formula & space group & case & theory & remark & result & lab value \\
\hline
Ga3Al2As4Sb & Cm & on the lattice of Ga3Al2P4Sb & r²SCAN & - & calculated band gap E$_g$ 1.19 eV & - \\
TaTiW2 & P42/mmc & - & r²SCAN & - & formation energy per atom 0.02 eV/atom & - \\
cesium sodium zinc fluoride (Cs$_2$NaZnF$_6$) & Fm$\bar{3}$m & - & TASK & doubtful: the average over energy may be far from the value at the Fermi level itself, and can even change the other way & density of electronic states g(E) within roughly 0.2 eV on either side of the Fermi level 0.973 states/eV per atom & - \\
YbOCl & R$\bar{3}$m & - & rev-vdW-DF2 & - & volume 18.2 Å³/atom & - \\
CdSe & I-43m & on the lattice of HgSe & GW (G0W0@HSE06) & - & calculated smallest valence-to-conduction band gap at the same k-point 2.323 eV; median energy of optical transitions 6.126 eV & unstrained CdSe (wurtzite, P63mc): band gap = 1.73 eV (at Γ) \\
K$_4$Pt$_2$Te$_3$Se & Cm & +0.8% (100) biaxial strain & r2SCANh & - & calculated smallest valence-to-conduction band gap at the same k-point 1.984 eV & - \\
Fe2As2TeSe & P-1 & - & HSE06 & - & formation energy per atom -0.03 eV/atom & - \\
RbNiO6I & P312 & at 6 GPa & HSE06 & - & calculated smallest valence-to-conduction band gap at the same k-point 3.354 eV & - \\
SnHgCu$_{2}$Te$_{4}$ & C2 & - & r²SCAN & - & volume 30.3 Å³/atom & - \\
manganese germanide (Mn$_3$Ge) & Pm$\bar{3}$m & +3% axial strain in the [001] direction & WC & - & calculated band gap E$_g$ 0.00 eV & unstrained Mn3Ge (phase not stated): band gap = 0 eV (a metal, no gap) \\
Sr$_3$In$_2$O$_5$Se & P4/mmm & - & PBEsol & - & min. optical phonon freq. at Γ (imag. as negative) -94.05 cm-1 & - \\
BaMg4GeSi2 & P4/mmm & - & BEEF-vdW & - & volume 23.2 Å³/atom & - \\
SnGeBi$_4$Se$_8$ & R3m & - & r2SCAN-L & - & hole conductivity effective mass (directional harmonic mean) 0.865 m0; median energy of optical transitions 2.981 eV & - \\
In$_5$AlP$_4$Sb$_2$ & Cm & +1% axial strain in the [010] direction & r²SCAN & - & longest Sb bond length in the first coordination shell 2.832 Å; average lateral strain -0.266 % & - \\
strontium manganese antimonide (SrMnSb$_2$) & P4/nmm & +1.5% (001) biaxial strain & HISS & - & net magnetization 0.00 μB per atom & - \\
CoCuAl & I4mm & +1.5% uniaxial strain along [100], other dimensions held & PBEsol & - & density of electronic states g(E) within roughly 0.2 eV on either side of the Fermi level 0.515 states/eV per atom; Fermi velocity averaged over the Fermi surface 3.658 10⁵ m/s & - \\